Simulation summary

- Cs2LiAlAs2 [Ibam]: r2SCAN+rVV10 shifted to the HSE06 gap long-wavelength refractive index 2.57, ε_inf 6.60, index of refraction at 589 nm 2.87, optical birefringence (λ → ∞) 0.120, birefringence value (Δn) at λ = 589 nm 0.208, direct absorption edge (α = 1 μm⁻¹) 2.35 eV
- VMoO5 [Cm]: r2SCAN+U shifted to the HSE06 gap long-wavelength refractive index 2.43, ε_inf 5.90, index of refraction at 589 nm 2.74, optical birefringence (λ → ∞) 0.297, birefringence value (Δn) at λ = 589 nm 0.625, direct absorption edge (α = 1 μm⁻¹) 2.46 eV
- Rb2KLuCl6 [Fm-3m]: r2SCAN+rVV10 shifted to the HSE06 gap long-wavelength refractive index 1.61, ε_inf 2.61, index of refraction at 589 nm 1.63, Abbe number (ν_d) 44, direct absorption edge (α = 1 μm⁻¹) 6.41 eV, computed energy difference ΔE (absorption onset minus band gap) 0.18 eV
- C5H12F5N2P [Cc]: r2SCAN+rVV10 shifted to the HSE06 gap long-wavelength refractive index 1.56, ε_inf 2.43, index of refraction at 589 nm 1.58, optical birefringence (λ → ∞) 0.140, birefringence value (Δn) at λ = 589 nm 0.160, Abbe number (ν_d) 41
- SrEu2I6 [P-31m]: r2SCAN+rVV10 shifted to the HSE06 gap long-wavelength refractive index 1.83, ε_inf 3.36, index of refraction at 589 nm 1.88, optical birefringence (λ → ∞) 0.023, birefringence value (Δn) at λ = 589 nm 0.030, Abbe number (ν_d) 24
- Rb3PrSm2Se6 [C2/m]: r2SCAN+rVV10 shifted to the HSE06 gap long-wavelength refractive index 2.28, ε_inf 5.18, index of refraction at 589 nm 2.43, optical birefringence (λ → ∞) 0.122, birefringence value (Δn) at λ = 589 nm 0.171, Abbe number (ν_d) 9.8
- Ca6RuN5 [Cmcm]: r2SCAN shifted to the HSE06 gap long-wavelength refractive index 2.43, ε_inf 5.91, index of refraction at 589 nm 2.45, optical birefringence (λ → ∞) 0.149, birefringence value (Δn) at λ = 589 nm 0.027, direct absorption edge (α = 1 μm⁻¹) 1.50 eV
- CsBiMnCl6 [P312]: r2SCAN+U+rVV10 shifted to the HSE06 gap long-wavelength refractive index 1.78, ε_inf 3.15, index of refraction at 589 nm 1.82, optical birefringence (λ → ∞) 0.032, birefringence value (Δn) at λ = 589 nm 0.038, Abbe number (ν_d) 25